Simulation summary

Lu2HfTi3Ga3N3 (Cm), substrate: AlN(0001) by DFT (r2SCAN) => in-plane strain for the best simple epitaxial match to (0001)-oriented AlN 1.8 %, minimal coincident interface area (MCIA) with AlN(0001) at 2% tolerance 25 Å²